First-principles data

crystal & symmetry & theory & result \\
\hline
Y$_2$H$_2$SeS$_3$ & Pm, No. 6 & MACE-MPA-0+D3(BJ) (machine-learned potential) & G$_{Hill}$ 15.78 GPa; modulus of elasticity (Hill average) 40.13 GPa; maximum zone-centre vibrational frequency of the computational cell 2529 cm-1; YHSe$_2$–YHS$_2$ mixing energy (Pmn21 endmembers as reference) 4.478 meV/atom; Poisson's ratio (Voigt–Reuss–Hill average) 0.272 \\
Zn$_2$GeSiSb$_4$ & I-4, No. 82 & PET-OMAD-S+D3(BJ) (machine-learned potential) & G$_{Hill}$ 27.55 GPa; modulus of elasticity (Hill average) 71.25 GPa; stiffness matrix element C11 81.20 GPa; stiffness matrix element C12 45.73 GPa; stiffness matrix element C13 45.72 GPa; stiffness matrix element C33 80.05 GPa \\
In$_5$P$_3$As$_2$ & I-4m2, No. 119 & PET-OMat-S (machine-learned potential) & G$_{Hill}$ 28.81 GPa; modulus of elasticity (Hill average) 73.25 GPa; stiffness matrix element C11 98.39 GPa; stiffness matrix element C12 21.42 GPa; stiffness matrix element C13 40.71 GPa; stiffness matrix element C33 78.14 GPa \\
Ba2Cu2O3 & C2/m & MACE-MPA-0+D3(BJ) (machine-learned potential) & G$_{Hill}$ 14.13 GPa; modulus of elasticity (Hill average) 38.35 GPa; Poisson's ratio (Voigt–Reuss–Hill average) 0.357; speed of sound (longitudinal, polycrystalline) 3.554 km/s; aggregate shear-wave velocity V$_S$ 1.674 km/s; θ$_D$^el 202.8 K \\
K$_2$Te$_5$ (potassium telluride) & C2/m, No. 12 & DFT-PBEsol & G$_{Hill}$ 8.52 GPa; modulus of elasticity (Hill average) 22.45 GPa; Poisson's ratio (Voigt–Reuss–Hill average) 0.318; speed of sound (longitudinal, polycrystalline) 2.600 km/s; aggregate shear-wave velocity V$_S$ 1.343 km/s; θ$_D$^el 135.6 K \\
Al2S2Se & Cc & PET-OMat-S (machine-learned potential) & G$_{Hill}$ 19.96 GPa; modulus of elasticity (Hill average) 48.09 GPa; Poisson's ratio (Voigt–Reuss–Hill average) 0.205; speed of sound (longitudinal, polycrystalline) 4.439 km/s; aggregate shear-wave velocity V$_S$ 2.705 km/s; θ$_D$^el 308.4 K \\
YAlWO$_6$ (yttrium aluminum tungsten oxide) & P312, No. 149 & PET-MAD-S 1.6 (machine-learned potential) & G$_{Hill}$ 82.29 GPa; modulus of elasticity (Hill average) 211.9 GPa; stiffness matrix element C11 326.4 GPa; stiffness matrix element C12 131.8 GPa; stiffness matrix element C13 106.5 GPa; stiffness matrix element C33 204.4 GPa \\
LiTlZrF$_6$ (lithium thallium zirconium fluoride) & P312, No. 149 & PET-OMat-S (machine-learned potential) & G$_{Hill}$ 9.83 GPa; modulus of elasticity (Hill average) 26.03 GPa; stiffness matrix element C11 44.30 GPa; stiffness matrix element C12 22.06 GPa; stiffness matrix element C13 15.62 GPa; stiffness matrix element C33 32.22 GPa \\
Ga2AlB2N5 & Imm2 & rVV10 & G$_{Hill}$ 142.4 GPa; modulus of elasticity (Hill average) 352.4 GPa; Poisson's ratio (Voigt–Reuss–Hill average) 0.237; Vickers hardness (empirical model) 21.50 GPa; speed of sound (longitudinal, polycrystalline) 9.374 km/s \\
CdIn2SiAs4 & I-42m & PET-OMAD-S (machine-learned potential) & G$_{Hill}$ 27.17 GPa; modulus of elasticity (Hill average) 70.46 GPa; stiffness matrix element C11 83.59 GPa; stiffness matrix element C12 46.77 GPa; stiffness matrix element C13 45.63 GPa; stiffness matrix element C33 77.17 GPa \\
VPd2Zn & P4/mmm & PET-OMAD-S (machine-learned potential) & G$_{Hill}$ 74.80 GPa; modulus of elasticity (Hill average) 197.0 GPa; stiffness matrix element C11 291.5 GPa; stiffness matrix element C12 93.95 GPa; stiffness matrix element C13 151.6 GPa; stiffness matrix element C33 233.2 GPa \\
Ga$_5$P$_3$As$_2$ & I-4m2, No. 119 & DFT (r2SCAN) & G$_{Hill}$ 54.20 GPa; modulus of elasticity (Hill average) 133.3 GPa; stiffness matrix element C11 163.9 GPa; stiffness matrix element C12 26.56 GPa; stiffness matrix element C13 56.51 GPa \\
Cd3HgZn2Se6 & Cm & PET-OMAD-S (machine-learned potential) & G$_{Hill}$ 17.90 GPa; modulus of elasticity (Hill average) 48.32 GPa; maximum zone-centre vibrational frequency of the computational cell 216.4 cm-1; Hg$_2$ZnSe$_3$–Cd$_2$ZnSe$_3$ mixing energy (P3m1 endmembers as reference) 1.438 meV/atom; Poisson's ratio (Voigt–Reuss–Hill average) 0.350; speed of sound (longitudinal, polycrystalline) 3.588 km/s \\
In$_2$AlNAs$_2$ & P3m1, No. 156 & PET-MAD-S 1.6 (machine-learned potential) & G$_{Hill}$ 34.51 GPa; modulus of elasticity (Hill average) 89.94 GPa; stiffness matrix element C11 127.1 GPa; stiffness matrix element C12 50.13 GPa; stiffness matrix element C13 44.79 GPa; stiffness matrix element C33 152.2 GPa \\
InAl5As6 & R3 & DFT-PBEsol & G$_{Hill}$ 35.75 GPa; modulus of elasticity (Hill average) 91.49 GPa; stiffness matrix element C11 121.5 GPa; stiffness matrix element C12 48.57 GPa; stiffness matrix element C13 35.36 GPa \\
Cd$_5$SnS$_4$Se$_2$ & P-3m1, No. 164 & DFT-PBEsol & G$_{Hill}$ 32.65 GPa; modulus of elasticity (Hill average) 85.56 GPa; stiffness matrix element C11 117.8 GPa; stiffness matrix element C12 53.18 GPa; stiffness matrix element C13 55.96 GPa; stiffness matrix element C33 111.4 GPa \\